r²SCAN+rVV10 run on V7Cr (space group I4/mmm), (100) surface, 4.2 Å thick finished: work function = 4.8 eV
LDA run on HfTi4C5 (space group I4/m) finished: electronic DOS in a window of about ±0.4 eV centered on the Fermi energy = 0.164 states/eV per atom
LDA run on InGaP2 (space group P3m1), neutral missing phosphorus atom (next to 3 Ga and 1 In), pure-element reservoirs, 36-atom supercell (remark: doubtful: it includes the strain energy of another functional's geometry) finished: defect formation energy = 3.0 eV
GGA-PBEsol run on YBiSe (space group P4/nmm), (100) surface, 4.2 Å thick finished: specific surface energy = 0.4 J/m2